Calculations on the strontium-hafnium pair (Sr_{La}–Hf_{La}) in A-type La2O3 (most stable configuration of each charge state) with DD-r²SCAN (remark: unreliable, as a carrier is only weakly bound; depends on the cell's size; not checked against measurements) yield a formation energy shift per percent of tensile biaxial (001) strain, q = -2, at EF = EV of -18 meV/%, a rate of change of the formation energy with uniaxial-stress tensile strain along [100], q = -2, Fermi energy at the valence band edge, lowest value over orientations of -12 meV/% and a maximum strain derivative of the defect formation energy over orientations, uniaxial tension along [100], charge state -2, Fermi level at the VBM of 6 meV/%. With ωB97M-V//ωB97X-D3(BJ), we obtain for the gas-phase dissociative ionization e⁻ + Hf(NMe2)3(OAc) → Hf(NMe2)3⁺ + OAc + 2 e⁻ (remark: not checked against measurements) a thermochemical threshold Eth(0 K) of 11.26 eV. Calculations on a potassium-on-indium substitution (K_{In}) in indium aluminum arsenide In3AlAs4 (P-43m) (atomically ordered alloy) with r²SCAN+rVV10 with HSE06 band edges + a polaron self-interaction correction (remark: spin-orbit coupling matters here, and is left out; may be too deep; a charge may not be stable) yield a double acceptor level (1-/2-) above Ev of 0.85 eV and a double acceptor level (1-/2-) below Ec of 0.19 eV. Calculations on the carbon-barium pair (C_{O}–Ba_{Hf}) in monoclinic HfO2 (charge +1, spin 1/2, on the O site with 3 Hf at a mean 2.08 Å, about C1 symmetry, nucleus: O with 4 Hf at 2.09 to 2.25 Å, 2.62 Å from the atom with the most spin) with DFT-HSE06 (remark: this charge is never the stable one) yield a local p-channel spin population (PAW-sphere projection) of 0.013 electrons. With r²SCAN on r²SCAN+rVV10 geometries, we obtain for a C atom (bonded to H and 2 C, and to O of the surface) of intact adsorbed CpH on Ir(111), with a quarter layer of O in fcc hollows (2×2) (coverage 0.98 per nm²) (remark: a bond of the surface opens) a net Bader charge of the carbon atom in the ground state of 0.49 e, a final-state partial charge on C from Bader analysis, including the charge of the core hole of -0.53 e and a core-hole-induced increase in the adsorbate's Bader electron count (overestimates CT) of 1.02. Calculations on perovskite BaTiO3 with 1 Zn for Ti and 2 Ta for Ti in 8 formula units (lowest arrangement found, stress-free, space group Cm, pseudocubic axes a ≤ b ≤ c, single domain at 0 K and fixed strain) with DFT (LDA) (remark: the same calculation in r2SCAN+rVV10 missed its lab check; the cell is polar, so this may be a frozen ferroelectric's response) yield a smallest principal static dielectric constant εs,min of 61.6, a middle eigenvalue of the static dielectric tensor of 71.2 and an ε_static (largest eigenvalue) of 88.3. With DFT-HSE06, we obtain for the oxygen-beryllium pair (O_{As}–Be_{Ga}) in zinc-blende GaAs (charge -1, spin 1/2, about Cs symmetry, nucleus: Ga with 4 As at 2.44 to 2.46 Å, 4.06 Å from the atom with the most spin) (remark: this charge is never the stable one; the isotropic part lacks core polarization) a ⁶⁹Ga principal hyperfine coupling constant (smallest in magnitude) of 119 MHz, a gallium-69 hyperfine parameter along the principal axis of second-strongest coupling of 121 MHz and a gallium-69 hyperfine parameter along the principal axis of strongest coupling of 140 MHz. Calculations on an O atom (bonded to 1 In and 2 Ga at 1.81 to 2.27 Å) in amorphous In-Ga oxide (In:Ga = 1:1) (defect-free, quenched sample 7) with LAK on r²SCAN geometries (remark: such values missed their lab check; a learned potential made the glass) yield a C_Q(¹⁷O) of 3.55 MHz.